First-principles data

When RbPbBr3 (Pnma) is calculated with HSE06, the calculated band gap is 3.6 eV.